Calculated properties

DFT (PBEsol) run on cubic ordered Si0.5Sn0.5 (I213), (001) surface plane, 7.1 Å film, hydrogen-capped finished: electron affinity = 3.9 eV
hybrid DFT (HSE06) run on orthorhombic ordered Si0.5Ge0.25Sn0.25 (Ama2), (100) surface plane, 6.0 Å film, hydrogen-capped finished: electron affinity = 3.2 eV
DFT (PBEsol) run on trigonal Zr2HfS6 (P-3m1), (11-20) surface plane, 9.4 Å film finished: electron affinity = 5.1 eV
hybrid DFT (HSE06) run on tetragonal ordered Mg0.4Zn0.6Te (I-4m2), (100) surface plane, 4.4 Å film finished: electron affinity = 2.9 eV
hybrid DFT (HSE06) run on Mg2Cd3S4Se (Imm2), (100) surface, 8.2 Å film finished: electron affinity = 3.7 eV
r²SCAN+D3(BJ) run on orthorhombic BiScO3 (Pnma), (100) surface plane, 5.8 Å film finished: electron affinity = 2.8 eV
HSE06+D3 run on rhombohedral BiMgSrI (R-3m), two-dimensional crystal, 1 layer finished: electron affinity = 3.4 eV
hybrid DFT (HSE06) run on trigonal SnLiCsCl6 (P312), (11-20) surface plane, 9.8 Å film finished: electron affinity = 4.5 eV
r²SCAN+rVV10 run on NaRhS2 (P-3m1), (11-20) surface, 10.8 Å film finished: electron affinity = 4.3 eV
HSE06+D3 run on monoclinic TiHf2S5Se (Cm), two-dimensional crystal, 2 layers finished: electron affinity = 5.2 eV
DFT (r2SCAN) run on CaMg5P4 (P-3m1), (11-20) surface, 8.4 Å film finished: electron affinity = 2.8 eV
DFT (r2SCAN) run on trigonal CdNa2STe (P3m1), (11-20) surface plane, 9.1 Å film finished: electron affinity = 2.6 eV
DFT (r2SCAN) run on NaAuC2 (P4/mmm), (110) surface, 5.3 Å film finished: electron affinity = 3.4 eV
r²SCAN+D3(BJ) run on trigonal RhLiKF6 (P312), (11-20) surface plane, 7.8 Å film finished: electron affinity = 7.1 eV
DFT (LDA) run on monoclinic Sn2Si5 (C2/m), (001) surface plane, 9.2 Å film, hydrogen-capped finished: electron affinity = 4.2 eV
vdW-DF3-opt1 run on monoclinic TlKS (P21/m), (100) surface plane, 22.2 Å film finished: electron affinity = 2.1 eV